Simulation summary

tungsten (W) (space group Im-3m), osmium impurity atoms dissolved / optB86b-vdW on r2SCAN geometries (remark: the same calculation in r2SCAN missed its lab check on differences between solutes) / activation energy for vacancy-mediated diffusion at equilibrium, referenced to the most stable site 4.39 eV
rhenium (Re) (space group P63/mmc), gallium impurity atoms dissolved / r²SCAN (remark: this method missed its lab check on differences between solutes) / activation energy for vacancy-mediated diffusion at equilibrium, referenced to the most stable site 4.79 eV
silver (Ag) (space group Fm-3m), copper impurity atoms dissolved / RPBE on r2SCAN geometries (remark: the same calculation in r2SCAN missed its lab check on differences between solutes) / activation energy for vacancy-mediated diffusion at equilibrium, referenced to the most stable site 1.18 eV
aluminum (Al) (space group Fm-3m), antimony impurity atoms dissolved / r²SCAN (remark: this method missed its lab check on differences between solutes) / activation energy for vacancy-mediated diffusion at equilibrium, referenced to the most stable site 1.17 eV
zirconium (Zr) (space group P63/mmc), gallium impurity atoms dissolved / r²SCAN (remark: this method missed its lab check on differences between solutes) / activation energy for vacancy-mediated diffusion at equilibrium, referenced to the most stable site 3.19 eV
niobium (Nb) (space group Im-3m), scandium impurity atoms dissolved / r²SCAN (remark: this method missed its lab check on differences between solutes) / activation energy for vacancy-mediated diffusion at equilibrium, referenced to the most stable site 2.96 eV
gold (Au) (space group Fm-3m), yttrium impurity atoms dissolved / PBEsol on r2SCAN geometries (remark: the same calculation in r2SCAN missed its lab check on differences between solutes) / activation energy for vacancy-mediated diffusion at equilibrium, referenced to the most stable site 1.24 eV
copper (Cu) (space group Fm-3m), calcium impurity atoms dissolved / RPBE on r2SCAN geometries (remark: the same calculation in r2SCAN missed its lab check on differences between solutes) / activation energy for vacancy-mediated diffusion at equilibrium, referenced to the most stable site 1.10 eV
molybdenum (Mo) (space group Im-3m), bismuth impurity atoms dissolved / RPBE on r2SCAN geometries (remark: the same calculation in r2SCAN missed its lab check on differences between solutes) / activation energy for vacancy-mediated diffusion at equilibrium, referenced to the most stable site 3.61 eV
tantalum (Ta) (space group Im-3m), lithium impurity atoms dissolved / r²SCAN (remark: this method missed its lab check on differences between solutes) / activation energy for vacancy-mediated diffusion at equilibrium, referenced to the most stable site 3.79 eV